| Compound | Space group | Theory | Bare conduction-electron plasma energy Ep [eV] | Lowest principal unscreened plasma frequency [eV] | Lowest volume plasmon energy Ep [eV] | Opaque-surface solar absorptance α_sol [%] | Daylight transmittance of a 10 nm film [%] | Energy width ΔE of the hyperbolic window [eV] |
|---|---|---|---|---|---|---|---|---|
| YIr2AlB | #63 | r²SCAN | 3.59 | 2.76 | 16.73 | 47 | 30 | 0.00 |
| Hf2Sn | #65 | r²SCAN | 3.37 | 3.20 | 16.85 | 43 | 22 | 0.00 |